Computed values

We ran DFT (r2SCAN) on monoclinic strontium palladium silicide (Sr₃Pd₂Si₄) [#12] and found that its avg. Bader charge (Sr) is 1.40 e, its avg. Bader charge (Pd) is -1.22 e and its avg. Bader charge (Si) is -0.44 e. When rhombohedral FrAtBr₂ [#166] is calculated with r²SCAN+rVV10, the EFG Vzz (Fr) is 8.50 ×10²¹ V/m², the EFG asymmetry (Fr) is 0.00, the EFG Vzz (At) is 368 ×10²¹ V/m², the EFG asymmetry (At) is 0.00, the EFG Vzz (Br) is 43.6 ×10²¹ V/m² and the EFG asymmetry (Br) is 0.00. When InTiS2 [C2/m] is calculated with DFT (r2SCAN), the calculated VBM–CBM gap is 0.00 eV. When cubic copper zirconium tungsten sulfide (Cu₆ZrWS₈) [#216] is calculated with DFT (r2SCAN), the shear modulus is 27.0 GPa, the Young modulus is 66.9 GPa, the Poisson's ratio is 0.24, the mass density is 4.56 g/cc, the incompressibility K is 42.7 GPa and the Ranganathan–Ostoja-Starzewski anisotropy index is 0.70. When tetragonal BaRhPF [#129] is calculated with DFT (r2SCAN), the R(450 nm) is 27 %, the R(550 nm) is 37 %, the R(633 nm) is 28 % and the R(650 nm) is 26 %. We ran r²SCAN+rVV10 on trigonal ytterbium manganese antimonide (YbMn₂Sb₂) [#164] and found that its density of states at the Fermi level is 0.15 per eV per atom. When tetragonal sodium actinium titanium oxide (NaAcTiO₄) [#129] is calculated with r²SCAN shifted to the HSE06 gap, the refractive index extrapolated to infinite wavelength is 1.99, the ε∞ is 3.95, the index of refraction at 589 nm is 2.03, the long-wavelength birefringence is 0.037, the double refraction for 589 nm light is 0.033 and the Abbe number is 33. When monoclinic ZrH₂I₂Br₂ [#12] is calculated with r²SCAN+rVV10, the distance to the convex hull is 47 meV atom⁻¹, the cohesive energy is 3.26 eV/atom, the mass density is 4.23 g/cc and the formation energy per atom including spin-orbit coupling is -0.891 eV/atom. We ran DFT (r2SCAN) on tetragonal intermetallic NiCu₅Au₄ [#123] and found that its mean atomic volume is 13.8 Å³/atom. When cubic intermetallic Mn₂TaGa [#225] is calculated with DFT (r2SCAN), the real part of the dielectric function at 633 nm is 2.2 and the dielectric loss factor ε″ at 633 nm wavelength is 18. When K6CuSi2O8 [P-1] is calculated with DFT (r2SCAN), the pressure derivative of the band gap is 2.9 meV/GPa, the calculated volume deformation potential of the band gap aV is -0.12 eV, the calculated slope of the minimum direct gap vs. ln(V/V0) is -0.18 eV, the volume scaling exponent of the magnetic moment is 0.06 and the incompressibility K is 40.3 GPa. When C16H14Cl2O2 [P-1] is calculated with r²SCAN+rVV10, the mean atomic volume is 10.1 Å³/atom. When rhombohedral copper zinc phosphide (CuZnP) [#160] is calculated with DFT (r2SCAN), the L* is 70, the colour parameter a* is -1, the colour coordinate b* is -6 and the CIELAB chroma C* is 7. When orthorhombic intermetallic HfPt₂Ga₂ [#59] is calculated with DFT (r2SCAN), the Hf 5d partial density of states at the Fermi level per eV per Hf atom is 0.65, the Pt 5d partial density of states at the Fermi level per eV per Pt atom is 0.25, the Ga 4s partial density of states at the Fermi level per eV per Ga atom is 0.044 and the Ga 4p partial density of states at the Fermi level per eV per Ga atom is 0.32. We ran DFT (r2SCAN) on YRh5Sb2 [Immm] and found that its unscreened Drude plasma frequency ħω_p is 3.46 eV, its minimum unscreened plasma energy over polarizations is 2.84 eV, its lowest plasmon frequency is 14.75 eV, its negative of the ratio of the real to the imaginary part of the permittivity at 633 nm is 0.16, its solar-weighted absorptance of an optically thick sample is 39 % and its visible transmittance T_vis at a film thickness of 10 nm is 20 %. When orthorhombic intermetallic ScMg₂In₄ [#65] is calculated with DFT (r2SCAN), the bandwidth of hyperbolic dispersion is 0.00 eV and the interband ε2 averaged over 800–2500 nm is 49.